DFT results

| formula | symmetry | case | theory | result |
|---|---|---|---|---|
| KAl11O17 | P6_3/mmc | temperature: 300 | Boltzmann equation in r2SCAN | mean width of the phonons, as a share of their frequency, in r2SCAN at 300 K 1.1 %; share of the lattice thermal conductivity that is tunnelling between modes at 300 K by the Boltzmann equation in r2SCAN 12.80 % |
| YCo3O6 | C2/m | temperature: 300, mass of: Co, mass: 92.9 | Boltzmann equation in PET-MAD, on a structure that the potential relaxed and DFT didn't, with Co's mass set to 92.9 | mean lattice thermal conductivity at 300 K by the Boltzmann equation in a learned potential, with one element's mass changed 24.86 W/(m K); lattice thermal conductivity in its best direction at 300 K by the Boltzmann equation in a learned potential, with one element's mass changed 34.92 W/(m K); lattice thermal conductivity in its worst direction at 300 K by the Boltzmann equation in a learned potential, with one element's mass changed 10.86 W/(m K); ratio of the best direction's lattice thermal conductivity to the worst's at 300 K by the Boltzmann equation in a learned potential, with one element's mass changed 3.21; mean lattice thermal conductivity with one isotope of each element at 300 K by the Boltzmann equation in a learned potential, with one element's mass changed 24.88 W/(m K); mean width of the phonons, as a share of their frequency, at 300 K by the Boltzmann equation in a learned potential, with one element's mass changed 0.57 % |